Computed values

Within DFT-PBEsol, orthorhombic CaZnIn₂N₂ (Imma) (remark: doubtful: the cell and its end members may not have kept one structure) is found to have a mixing energy relative to CaInN and ZnInN in the P4/nmm structure of 84.19 meV/atom.